Calculated properties

P3SSn4 [#221], (310) face by r2SCAN -> surface formation energy 0.43 J/m^2